Calculated properties

Ga2Al2AsSb3 (space group P-4m2), In substituting for Ga, 1 in 8 by DFT (r2SCAN) → computed largest energy gap near the Fermi level 0.748 eV, computed highest occupied to lowest unoccupied eigenvalue gap 0.748 eV
Al₃GaPSb₃ (space group Pm), point defect In_Al (site 1 of 3), 1 in 12 by DD-r2SCANH → computed largest energy gap near the Fermi level 1.104 eV, computed highest occupied to lowest unoccupied eigenvalue gap 1.104 eV